bare monoclinic ZrO₂(001) substrate, ordered monolayer of the alcohol C10H5F17O (R-OH → RO* + H*, R = 1H,1H,2H,2H-perfluorodecyl, H* on a surface anion) by r2SCAN+rVV10 on rev-vdW-DF2 geometries (remark: this kind of calculation missed its lab check; at one density or more, the reference surface relaxed to a lower form) → packing density with the lowest energy per molecule (out of 1.86, 2.48 and 3.73) 1.86 molecules/nm²
wurtzite GaN [P6₃mc, hexagonal], B–Mn complex (B_Ga–Mn_Ga), charge +1, C1 symmetry, local vibrational mode: the 10th highest of 10, in a phonon gap by DFT (r2SCAN) (remark: its lab check passed, but had no case like this) → harmonic wavenumber 417 cm-1, harmonic wavenumber (¹⁰B in place of ¹¹B at the defect's B) 420 cm-1, harmonic wavenumber (¹⁵N in place of ¹⁴N at an N 1.67 Å from the defect's B) 410 cm-1
Si-Si bond cleavage in SiH(OH)₂-SiH₃ (a cluster model of silicon) by NH₂O⁻ in aqueous solution, 3 additional explicit water molecules, 1 M etchant, associative mechanism by PBE0-D3(BJ)/SMD//B3LYP-D4 (remark: this method missed its lab check) → Gibbs energy of the product complex relative to the separated reactants (25 °C) -102.9 kJ/mol
HCl(a) → Cl(a) + H(a) dissociation step on the Rh(100) facet by rev-vdW-DF2 (remark: this method missed its lab check; no saddle, as the path falls straight to the products; a reactant or product has no intact minimum) → energy of the proposed path's top relative to the gas-phase reactant -0.28 eV
the reaction Cu(CF3C(O)CC(CF3)O)(cod)* → Cu(cod)* + CF3C(O)CC(CF3)O* on Al-terminated θ-CuAl2(001), cod: 1,5-cyclooctadiene by harmonic transition-state theory on RPBE//rev-vdW-DF2 → log10 of the forward rate constant in s⁻¹ (200 °C) 12.0, log10 of the forward rate constant in s⁻¹ (300 °C) 12.1, log10 of the forward rate constant in s⁻¹ (400 °C) 12.2, log10 of the backward rate constant in s⁻¹ (300 °C, per site at unit coverages) 2.1
amorphous mixed oxide of indium, gallium and zinc in the atomic proportions 1:3:6, O atom (bonded to 2 Ga and 1 Zn; 3.44 Å from the defect) at an O vacancy holding one H (charge -1; as H on metal; the missing O was bonded to 1 Ga and 3 Zn; nearest metals Ga at 1.8 Å, Zn at 2.0 Å, Zn at 2.0 Å, Zn at 2.6 Å and In at 3.3 Å) by DFT (r2SCAN) (remark: such values missed their lab check; a learned potential made the glass; it may ionize in a larger cell; metals trap two of the electrons, and in HSE06 such forms are almost never as stable as charge +1) → quadrupole coupling C_Q of ¹⁷O 4.79 MHz, field-gradient asymmetry η 0.34
(101) surface of α-cristobalite SiO₂ with OCH₃ at a coverage of 4.9 nm⁻², N atom (in C6H6N; bonded to H and C, and to C of the surface; accepting an H bond from O, donating an H bond to O) of reacted aniline (split into C7H9N (with CH3 from the slab, with no bond to the surface) and H (on O)), coverage = 0.61/nm2 by PBEsol ΔSCF on r2SCAN+rVV10 geometries (remark: its lab check passed, but had no case like this; other products may be lower) → core-level N 1s binding energy (from the vacuum level of the adsorbate-free surface, calibrated to one measured line) 404.05 eV
aqueous species Zr(C₂H₃O₂)(OH)₂(H₂O)₅⁺, dodecahedral, singlet, ligand bound by 1 carboxyl O; ligand, in any protonation state: acetate by ωB97M-V/SMD//B3LYP-D4 with no outer waters → HOMO energy -10.530 eV, LUMO energy (may be a diffuse state) 0.499 eV, continuum solvation energy -374.2 kJ/mol, dipole moment (about the center of mass) 10.33 D
second intermediate in the aqueous cleavage of the Si-O bond of Si(OH)F2-OH by F⁻, 3 further explicit waters, etchant at 1 mol/L, associative path; at this point: adduct by ωB97M-V/SMD//B3LYP-D4 → Si-O Wiberg bond order (bond to the leaving group) 0.40, intrinsic atomic orbital charge on the leaving O -0.73 e
non-crystalline In-Ga oxide of metal composition In:Ga = 1:2, O atom (bonded to 1 In and 2 Ga; 3.60 Å from the defect) at an O vacancy holding one H (charge -1; as H on metal; the missing O was bonded to 1 In and 2 Ga; nearest metals Ga at 1.5 Å, In at 1.6 Å, Ga at 2.3 Å, Ga at 3.3 Å and In at 3.4 Å) by DFT (r2SCAN) (remark: not checked against measurements; a learned potential made the glass; metals trap two of the electrons, and in HSE06 such forms are almost never as stable as charge +1; without the cell's charged background, about 0.2 eV higher per unit of positive charge; with the core hole its sign may differ) → initial-state O 1s binding-energy shift (relative to its element's mean in the defect-free film) 0.00 eV, initial-state O 1s binding-energy shift (relative to the same atom without the defect) -0.04 eV
non-crystalline In-Ga oxide of metal composition In:Ga = 1:5, O atom (bonded to 1 In and 2 Ga at 1.82 to 2.23 Å), sample 5, generated by quenching, no defect introduced by LAK on r2SCAN geometries (remark: such values missed their lab check; a learned potential made the glass) → quadrupole coupling C_Q of ¹⁷O 5.42 MHz
anatase TiO2 with 2 La for Ti and 1 W for Ti in 16 formula units, lowest arrangement found, stress-free, space group P1, the ideal anatase cell's axes a ≤ b by PBEsol on r2SCAN+rVV10 geometries (remark: not checked against measurements) → mean Born effective charge of La along a 4.05 e, mean Born effective charge of La along b 4.55 e, mean Born effective charge of La along c 5.06 e, mean Born effective charge of O along a -3.06 e, mean Born effective charge of O along b -2.97 e, mean Born effective charge of O along c -2.67 e
zinc-blende CdTe [F-43m, cubic], vacancy–H complex (V_Te–Hᵢ), charge -1, C2v symmetry, local vibrational mode: the highest of 3, an asymmetric Cd-H-Cd stretch by DFT (r2SCAN) (remark: the cell may be too small; rough, as the stretch pulls hard on its neighbours) → isotope shift of the harmonic wavenumber (D in place of the defect's H) -354.8 cm-1, harmonic H/D wavenumber ratio (D in place of the defect's H) 1.411
adsorbed Au monomer on compressively strained Al(111) (1.5%, biaxial) by r2SCAN+rVV10 (remark: this method missed its lab check on metal adatoms) → adsorption energy from the free atom (negative if bound) -3.634 eV
a Ge dangling bond (backed by three Ge) near the interface of Al2O3 on Ge(001), 0.7 Å into the Ge from interface 1, the upper (001) face of Ge against Al2O3, total charge 0, reaction: Ge-H + H2O → Ge-OH + H2 by hybrid DFT (HSE06) (remark: one path at one site in one model; an end point may not be fully relaxed; more than one step, with one saddle converged; not checked against measurements) → energy of the transition state relative to the neutral passivated site alone and H2O in the gas 1.71 eV
dissociation of adsorbed Ni(CH₂CHCH₂)₂ into adsorbed Ni(CH₂CHCH₂)(CH₂CHCH) and H on Ni/Si-terminated NiSi(111) with 5.2 preadsorbed Cl atoms per nm², 1.16 nm² surface supercell by rev-vdW-DF2 (remark: this method missed its lab check on clean surfaces' barriers; the barrier may be too high, as the path starts above the reactants' lowest state; the layer rearranges into a higher form than its reference, and a lower one may exist; the search may have missed a lower arrangement of the layer; it binds differently on the clean surface) → energy of the transition state less that on the clean surface, both relative to the gas 1.53 eV
reaction Ru(dmpd)2* → Ru(CH3C(CH)CHC(CH2)CH3)(dmpd)* + H* on Ru(0001) precovered with 5.0 H per nm², 1.59 nm² cell, dmpd: 2,4-dimethylpentadienyl by optB88-vdW//rev-vdW-DF2 (remark: the same calculation in rev-vdW-DF2 missed its lab check on clean surfaces' barriers; the search may have missed a lower arrangement of the layer; any barrier to entering the layer is left out) → energy of the transition state relative to the gas-phase reactant -1.03 eV
ZrSiO₄ [I4₁/amd, tetragonal], N–vacancy complex (N_O–V_O), charge -1, atom: Zr with 1 N at 2.12 Å and 6 O at 2.16 to 2.31 Å, 2.1 Å from the defect by DFT (r2SCAN) → Bader charge of Zr (ground state) 2.58 e, change in the Bader charge of Zr (from the perfect crystal) -0.17 e
OH/H-terminated Si₀.₅Ge₀.₅(100), OH on the dimer Si and H on the dimer Ge, alternating sides along the row, reaction O-H* + TiCl4 → O-TiCl3* + HCl (first ligand exchange), surface cell area 1.22 nm² by HSE06-D3(BJ)//r2SCAN+rVV10 (remark: r2SCAN+rVV10 missed its lab check on barriers; one random arrangement of the alloy) → activation barrier (from the adsorbed state) 0.60 eV, transition-state energy (relative to the separated reactants) -0.39 eV, reverse barrier (from the adsorbed products) 0.44 eV, overall barrier (largest rise from any state to a later one, desorption included) 0.60 eV
diamond cubic Si, Ge–N complex (Ge_Si–Nᵢ), total magnetic moment 1 μB for q = 0 and 0 μB for q = -1, metastable configuration at q = -1 by DD-r2SCAN → transition level above valence band (0/-1) 1.05 eV, transition level below conduction band (0/-1) 0.10 eV
gaseous CHBrI, name: bromoiodomethyl radical by binary-encounter-Bethe (BEB) theory on G0W0 levels//ωB97X-D3(BJ) (remark: not checked against measurements) → electron energy at the peak of the ionization cross section 59 eV
NH₂- and H-covered (10-10) face of AlN (one NH₂ on each topmost aluminum, one H on each topmost nitrogen), etch step *Al + *NH + HF(g) + NH3(g) → *Al-F + *NH-H + NH3(g) (HF splitting its H-F bond over Al and NH, with NH3 as the proton's relay), 0.93 nm² supercell by r2SCAN+rVV10 (remark: not checked against measurements; a barrierless path may exist; a higher saddle may lie on the way; other bonds change too; the saddle covers only a later part of the step; the saddle covers only part of the step) → reverse barrier (from an intermediate) 0.59 eV
α-Al₂O₃, C–Ga complex (C_Al–Ga_Al), energetically preferred configuration in each charge state by hybrid DFT (HSE06) (remark: not checked against measurements) → relaxation volume (charge +1, Fermi level at the valence band top) 5.1 Å³, relaxation volume (charge +1, Fermi level at the conduction band bottom) 13.3 Å³, slope of the formation energy with tensile biaxial strain in the (001) plane (charge +1, Fermi level at the valence band top) 60 meV/%, slope of the formation energy with tensile strain under uniaxial stress along [100] (charge +1, Fermi level at the valence band top, minimum over orientations) 17 meV/%, slope of the formation energy with tensile strain under uniaxial stress along [100] (charge +1, Fermi level at the valence band top, maximum over orientations) 25 meV/%
Y/V co-substituted Pca2₁ HfO₂ (Y on 6.25% of cation sites, V on 6.25% of cation sites), σ = 0, Hf₂₈Y₂V₂O₆₄ SQS (one configuration), monodomain, direction 1 = longest axis, direction 3 = +P defined from the fluorite structure by r2SCAN+rVV10 (remark: not checked against measurements) → elastic constant C44 80 GPa, elastic constant C55 72 GPa, elastic constant C66 95 GPa
Ni₃Al [Pm-3m, cubic], L1₂ structure, shear on (111) along [-1-12], all other stresses relaxed by DFT (PBEsol) → shear modulus (at small strain) 67 GPa
InN(0001) with co-adsorbed H on surrounding sites, reaction Ga(CH3)3(g) + NH2* → NH(Ga(CH3)2)* + CH4(g) (exchange with a surface group; the two bonds swap partners) at a surface In atom, 75% H coverage of the top-layer atoms, H bonded to a neighbouring In, lateral cell area 1.30 nm² by transition-state theory on rev-vdW-DF2//r2SCAN+rVV10 (remark: not checked against measurements; other bonds change too; the surface rearranged as it relaxed) → log10 of the rate of crossing the barrier in s⁻¹ (from the gas at 1 Torr, per free site, 400 °C) -4.1, log10 of the rate of crossing the barrier in s⁻¹ (from the gas at 1 Torr, per free site, 550 °C) -3.3, log10 of the rate of crossing the barrier in s⁻¹ (from the gas at 1 Torr, per free site, 700 °C) -2.7
CH3 adsorbed on Si-terminated NbSi2(10-12) precovered with 15.6 Si per nm², 1.53 nm² cell by rev-vdW-DF2 (remark: the surface itself rearranges; the layer rearranges into a lower form than its reference; an adsorbed state may be short-lived; the layer has a lower arrangement that the search missed; the layer is metastable) → shortest bond from adsorbate C to surface Si 1.89 Å, C-H bond length within the adsorbate 1.10 Å
rutile TiO₂ [P4₂/mnm, tetragonal], Ni dopant on a Ti site by r2SCAN with HSE06 band edges (remark: a charge may not be stable; a further charge may be stable; this method missed its lab check) → highest stable charge 2 e
zinc-blende BN, Be–C complex (Be_B–C_N), charge -1, spin 1/2, about C3v symmetry, nucleus: B with 1 C at 1.55 Å and 3 N at 1.57 to 1.59 Å, 1.55 Å from the atom with the most spin, mean of 3 alike by hybrid DFT (HSE06) (remark: in a test radical the isotropic part was over 25% off the all-electron value) → isotropic ¹¹B hyperfine coupling a -14.3 MHz, axial ¹¹B hyperfine coupling b (A∥ = a + 2b) 3.09 MHz
gas-phase ligand exchange Ti(N(CH3)2)2Cl2 + Si2H6 → TiH(N(CH3)2)Cl2 + CH3N(CH3)SiH2SiH3 by ωB97M-V//ωB97X-D3(BJ) (remark: not checked against measurements) → reaction enthalpy at 298 K 79.3 kJ/mol, Gibbs energy of reaction at 100 °C and 1 bar 67.6 kJ/mol, Gibbs energy of reaction at 200 °C and 1 bar 64.4 kJ/mol, Gibbs energy of reaction at 300 °C and 1 bar 61.3 kJ/mol, Gibbs energy of reaction at 400 °C and 1 bar 58.2 kJ/mol
aqueous conversion of [Hg(C2H4NO2)(OH)(H2O)] (distorted seesaw, singlet, ligand bound by 1 amine N and 1 carboxyl O) to [Hg(C2H4NO2)(OH)(H2O)2] (seesaw, singlet, ligand bound by 1 amine N), balanced by liquid water; ligand, in any protonation state: glycinate by LC-ωPBE-D3(BJ)/SMD//B3LYP-D4 with no outer waters (remark: not checked against measurements) → standard Gibbs energy change at 25 °C 25.2 kJ/mol
heavily doped AlSb (F-43m) with 3.12% substitution of Al by Mg ([Mg] = 5.4×10²⁰ cm⁻³), ordered doping with neutral centers, lattice parameters constrained to undoped r2SCAN+rVV10 values, excluding spin-orbit coupling by HSE06 on r2SCAN geometries (remark: this method missed its lab check) → optical effective mass (undoped host with as many holes in rigid bands) 0.413 m_e, unscreened plasma energy (undoped host with as many holes in rigid bands) 1.34 eV